## SrS3(100) slab in Aea2, No. 41, 6.7-Å-thick slab
optB88-vdW results
computed direct gap Eg,dir: 0.965 eV

## K2YBiS4 in P2/m, No. 10, point defect Y_i^{0}, relative to the pure elements, supercell of 32 atoms
r²SCAN results
formation energy E_f: -0.69 eV